DFT results

TaN(001)/m-HfO$_2$(001)/TaN(001) MIM structure, O atom (bonded to 2 Hf at 2.00 to 2.20 Å and 1 Ta at 2.02 Å; 3.7 Å from the defect's centre; 1.8 Å into the monoclinic HfO2(001) from the electrode's outer plane) at Al on Hf's site (3.2 Å into the monoclinic HfO2(001) from the electrode's outer plane) in a stack / LAK ΔSCF on r2SCAN geometries (remark: atoms' shifts narrowly missed their lab check; one small model of the interface; the stack has a lower, rebuilt form; includes a wider rearrangement of the stack; atoms move off their sites) / ΔE$_B$(O 1s) relative to the same atom in the defect-free system -0.36 eV
amorphous InGaO_x (In/Ga = 2/1), O atom (neighbours Ga at 1.91 Å (which has 6 O), In at 2.06 Å (5 O), In at 2.12 Å (6 O)), defect-free quenched configuration #5 / r2SCAN ΔSCF (remark: not checked against measurements; a learned potential made the glass) / ΔBE(O 1s) relative to the O mean in the defect-free film -0.48 eV
amorphous In-Ga oxide (In:Ga = 1:1), O atom (of a hydroxyl; neighbours Ga at 2.12 Å (which has 4 O), In at 2.15 Å (6 O), In at 2.24 Å (6 O); H at 0.978 Å; 0.98 Å from the defect) at an O vacancy holding two H (charge +2; as one H on metal and a hydroxyl; the missing O was bonded to 2 In and 2 Ga; nearest metals Ga at 2.0 Å, In at 2.3 Å, Ga at 2.3 Å, In at 3.0 Å and In at 3.3 Å) / HSE06 ΔSCF on r2SCAN geometries (remark: a learned potential made the glass; without the cell's charged background, about 0.2 eV higher per unit of positive charge) / ΔBE(O 1s) relative to the O mean in the defect-free film 1.21 eV
nitrided SiO2 on the polar faces of 4H-SiC, O atom (bonded to 3 Si at 1.75 to 1.76 Å; 4.2 Å from the defect's centre; 3.1 Å into the amorphous SiO2 from the interface at the Si face (0001) of 4H-SiC) at an O vacancy (charge +2; 5.4 Å into the amorphous SiO2 from the interface at the C face (000-1) of 4H-SiC) in a stack / r2SCAN ΔSCF on HSE06 geometries (remark: atoms' shifts narrowly missed their lab check; one small model of the interface; not converged with the cell's size) / E$_B$ − ⟨E$_B$⟩ for O 1s (average taken inside the amorphous SiO$_2$ without the defect) 1.86 eV
bixbyite indium oxide, ($\mathrm{Mo_{In}}$–$\mathrm{O_{i}}$) defect complex, charge +1, on the In site with 6 O at 2.13 to 2.23 Å, atom: O with 1 Mo at 1.80 Å, 2 In at 2.22 to 2.35 Å and 1 O at 2.32 Å, part of the defect / HSE06 ΔSCF on r2SCAN geometries (remark: such values missed their lab check) / ΔE$_B$(O 1s) relative to the perfect crystal 0.61 eV
surface-hydroxylated m-ZrO$_2$($\bar{1}$11) (4.5 OH_br/nm²), O atom (bonded to C, and to Zr of the surface; accepting an H bond from O) of intact adsorbed CF3COOH, θ = 0.75 nm⁻² / PBEsol ΔSCF on r2SCAN+rVV10 geometries (remark: not checked against measurements; at best metastable, as a reacted form is lower; a bond of the surface opens) / ΔBE(O 1s) vs. O bonded to C in CF$_3$COOH(g) -3.32 eV
amorphous HfO2 on amorphous InGaZnO4, O atom (bonded to 3 Hf at 2.05 to 2.19 Å; 5.4 Å from the defect's centre; 4.1 Å into the amorphous HfO2 from the interface) at an O vacancy with added 2 F (charge 0; 0.8 Å into the amorphous HfO2 from the interface) in a stack / PBEsol ΔSCF on HSE06 geometries (remark: atoms' shifts narrowly missed their lab check; one small model of the interface; includes a wider rearrangement of the stack; atoms move off their sites) / E$_B$ − ⟨E$_B$⟩ for O 1s (average taken inside the amorphous HfO$_2$ without the defect) -0.49 eV / oxygen 1s chemical shift excluding final-state screening, referred to the average photoemission line inside the amorphous HfO$_2$ film without the defect -0.49 eV / screening contribution to the O 1s binding-energy shift with respect to the average inside the a-HfO$_2$ without the defect 0.00 eV
amorphous InZnO_x (In/Zn = 1/2), O atom (of a hydroxyl; neighbours Zn at 2.00 Å (which has 5 O), In at 2.15 Å (5 O); H at 0.987 Å; 0.99 Å from the defect) at an O vacancy holding two H (charge +2; as one H on metal and a hydroxyl; the missing O was bonded to 2 In and 1 Zn; nearest metals Zn at 1.9 Å, In at 2.0 Å, In at 2.0 Å, In at 3.2 Å and Zn at 3.9 Å) / LAK ΔSCF on r2SCAN geometries (remark: a learned potential made the glass; without the cell's charged background, about 0.2 eV higher per unit of positive charge) / ΔBE(O 1s) relative to the O mean in the defect-free film 1.00 eV
amorphous Al$_2$O$_3$ capped with amorphous HfO$_2$, O atom (bonded to 4 Hf at 2.11 to 2.59 Å; 4.5 Å from the defect's centre; 3.4 Å into the amorphous HfO2 from the other interface) at an O vacancy (charge +1; spin moment 1 μB; 4.1 Å into the amorphous HfO2 from the interface) in a stack / PBEsol ΔSCF on HSE06 geometries (remark: atoms' shifts narrowly missed their lab check; one small model of the interface; the mean of any spin-split line; includes a wider rearrangement of the stack) / ΔE$_B$(O 1s) relative to the same atom in the defect-free system 0.19 eV
amorphous Ga$_2$O$_3$ (a-Ga$_2$O$_3$), O atom (neighbours Ga at 1.77 Å (which has 4 O), Ga at 1.78 Å (4 O); 1.89 Å from the defect) at an O vacancy (charge +2; the missing O was bonded to 3 Ga; nearest metals Ga at 2.4 Å, Ga at 2.7 Å, Ga at 2.8 Å, Ga at 3.0 Å and Ga at 3.0 Å) / HSE06 ΔSCF on r2SCAN geometries (remark: not checked against measurements; a learned potential made the glass; without the cell's charged background, about 0.2 eV higher per unit of positive charge) / ΔBE(O 1s) relative to the O mean in the defect-free film -1.19 eV
amorphous SiO$_2$ capped with amorphous HfO$_2$, added O atom (bonded to 1 O at 1.45 Å and 3 Hf at 2.19 to 2.42 Å; 3.4 Å into the amorphous HfO2 from the interface) at interstitial O (charge 0; 3.4 Å into the amorphous HfO2 from the interface) in a stack / HSE06 ΔSCF (remark: atoms' shifts narrowly missed their lab check; one small model of the interface) / E$_B$ − ⟨E$_B$⟩ for O 1s (average taken inside the amorphous HfO$_2$ without the defect) 2.38 eV
F-terminated amorphous HfO$_2$ (6.7 F nm⁻²), O atom (bonded to C, and to Hf of the surface) of intact adsorbed Mo(CO)6, θ = 0.84 nm⁻² / HSE06 ΔSCF on r2SCAN+rVV10 geometries (remark: not checked against measurements; one small patch, and a learned potential made the glass; the surface is metastable, as it has a lower form) / core-level O 1s binding-energy shift relative to O bonded to C in gaseous hexacarbonylmolybdenum -0.03 eV
amorphous In-Ga-Zn-O (In:Ga:Zn = 2:3:1), O atom (neighbours Ga at 1.88 Å (which has 5 O), Ga at 1.88 Å (4 O), In at 2.15 Å (6 O), Zn at 2.33 Å (5 O)), defect-free quenched configuration #6 / LAK ΔSCF on r2SCAN geometries (remark: not checked against measurements; a learned potential made the glass) / ΔBE(O 1s) relative to the O mean in the defect-free film 0.68 eV
amorphous InGaZnO$_4$ capped with amorphous Al$_2$O$_3$, O atom (bonded to 3 Al at 1.79 to 1.94 Å; 2.8 Å from the defect's centre; 4.5 Å into the amorphous Al2O3 from the interface) at an O vacancy with added N (charge -1; 2.6 Å into the amorphous Al2O3 from the interface) in a stack / PBEsol ΔSCF on HSE06 geometries (remark: atoms' shifts narrowly missed their lab check; one small model of the interface; includes a wider rearrangement of the stack) / E$_B$ − ⟨E$_B$⟩ for O 1s (average taken inside the amorphous Al$_2$O$_3$ without the defect) -0.16 eV / oxygen 1s chemical shift excluding final-state screening, referred to the average photoemission line inside the amorphous Al$_2$O$_3$ film without the defect 0.01 eV / screening contribution to the O 1s binding-energy shift with respect to the average inside the a-Al$_2$O$_3$ without the defect -0.17 eV
O-enriched TiN(001)/monoclinic HfO$_2$(010)/TiN(001) heterostructure (O excess of 3.7 nm⁻²), O atom (bonded to 3 Hf at 2.01 to 2.16 Å; 2.7 Å from the defect's centre; 4.1 Å into the monoclinic HfO2(010) from the electrode's outer plane) at H on O's site (2.0 Å into the monoclinic HfO2(010) from the electrode's outer plane) in a stack / r2SCAN ΔSCF (remark: atoms' shifts narrowly missed their lab check; one small model of the interface; the shift's zero is unsure by a few tenths of an eV) / O 1s CLS vs. the average BE 3–5.5 Å from the metal in defect-free m-HfO$_2$(010) -0.09 eV
amorphous GaZnO_x (Ga/Zn = 5/1), O atom (neighbours Ga at 1.82 Å (which has 4 O), Ga at 1.91 Å (5 O), Ga at 2.01 Å (6 O)), defect-free quenched configuration #7 / LAK ΔSCF on r2SCAN geometries (remark: not checked against measurements; a learned potential made the glass) / ΔBE(O 1s) relative to the O mean in the defect-free film -0.54 eV